{"compound": "SiO₂(101) surface (α-cristobalite) bearing 4.9 OH/nm² as single silanols", "system": "reaction O-H* + Ni(dmap)2 → O-Ni(dmap)* + Hdmap (first ligand exchange; dmap = 1-dimethylamino-2-propoxo), A = 1.63 nm² per surface cell", "method": "RPBE//r2SCAN+rVV10", "remark": "r2SCAN+rVV10 missed its lab check on barriers; a lower path may exist; a spin crossing wasn't calculated", "activation energy from the adsorbed state [eV]": 0.81, "ΔE‡ measured from the infinitely separated reactants [eV]": 0.58, "reverse barrier from the adsorbed products [eV]": 0.06, "overall barrier height, largest energy difference between any state and a later, higher one, counting desorption [eV]": 0.81}
{"compound": "SH,H-co-terminated Ge(100)-(2×1), one SH and one H per dimer, with same-side placement of every SH in the row", "system": "etch step (*Ge)2(*GeH)Ge(SH) + HF(g) → (*Ge)2GeF(SH) + *GeH2 (HF breaking the Ge-Ge dimer bond), site Ge, bonds at the start: S 2.26 Å, Ge 2.45 Å, Ge 2.46 Å, Ge 2.50 Å, 1.28 nm² cell", "method": "r2SCAN+rVV10", "remark": "this method missed its lab check on barriers", "activation energy from the adsorbed state [eV]": 1.59, "relative energy of the transition state, with the separated reactants as zero [eV]": 1.08, "reverse activation energy [eV]": 1.50}
{"compound": "(0001) surface of β-Si₃N₄ covered with NH₂ (6.0 nm⁻²) and NH (6.0 nm⁻²)", "system": "reaction N-H* + B(NMe2)3 → N-B(NMe2)2* + HNMe2 (first ligand exchange), in-plane supercell area of 1.50 nm²", "method": "HSE06-D3(BJ)//r2SCAN+rVV10 with a ωB97M-V cluster correction", "remark": "r2SCAN+rVV10 missed its lab check on barriers", "activation energy from the adsorbed state [eV]": 2.18, "energy of the activated complex with the isolated reactants taken as zero [eV]": 1.39, "reverse barrier from the adsorbed products [eV]": 1.84, "largest energy rise from any state to any later state along the reaction coordinate, including product desorption [eV]": 2.18}
{"compound": "(100) silicon with a 2×1 dimer reconstruction and every dimer atom singly Cl-terminated", "system": "etch step (*Si)2(*SiCl)SiCl → the surface without it + SiCl2(g) (SiCl2 leaving, with its neighbour's Cl; doped with P; P in place of a subsurface Si, two bonds from the site), simulation cell of 1.18 nm²", "method": "RPBE//r2SCAN+rVV10", "remark": "r2SCAN+rVV10 missed its lab check on barriers; a state is metallic, and so sensitive to the k-mesh; for the first to leave a perfect terrace; for very heavy doping, and the dopant's effect is uncertain by about 0.1 eV; the saddle covers only part of the step", "reaction barrier height [eV]": 3.59, "overall activation barrier including desorption (largest uphill energy difference from any state to a later one) [eV]": 3.59}